DFT results

crystal & symmetry & system & functional & average κ_L at 30 K (BTE, r2SCAN) [W m-1 K-1] & minimum over directions of the lattice thermal conductivity κ_l at 30 K from r2SCAN Boltzmann transport [W m-1 K-1] & max-to-min anisotropy ratio of the phonon thermal conductivity at 30 K from r²SCAN BTE calculations & mean ratio of phonon line width to phonon frequency at 30 K (DFT-BTE, r2SCAN) [%] & proportion of κ_L due to wave-like phonon tunnelling at 30 K (Boltzmann equation, r2SCAN) [%] \\
\hline
K3AuS2 & R-3c & temperature: 30 & Boltzmann equation in r²SCAN & 51.23 & 47.33 & 1.25 & 0.09 & 0.03 \\